We ran HISS on rhombohedral BiInTe2 (11-20) (space group R3m, #160) (11.0 Å thin film) and found that its theoretical E_g is 1.0 eV.

When TiFeSi (space group Pnma) is calculated with PBEsol+SOC, the theoretical E_g is 0.0 eV.

We ran HSE on tetragonal Sn4Co (110) (space group I41/acd, #142) (4.3 Å thin film) and found that its theoretical E_g is 0.0 eV.

When monoclinic CdCu2GeSeTe3 (010) (space group Cm, #8) (12.8 Å thin film) is calculated with r²SCAN, the theoretical E_g is 0.6 eV.

When cubic HfNH (110) (space group F-43m, #216) (8.7 Å thin film) is calculated with HSE, the theoretical E_g is 2.6 eV.

When orthorhombic PtCuNb16 (space group Cmmm, #65) is calculated with GGA-PBEsol, the theoretical E_g is 0.0 eV.

When a (110) film of PdCuZnAl (about 11 Å thick, with In for the outermost Al) is calculated with HSE, the theoretical E_g is 0.0 eV.

When orthorhombic MoZrSi (001) (space group Pnma, #62) (16.3 Å thin film) is calculated with HSE, the theoretical E_g is 0.0 eV.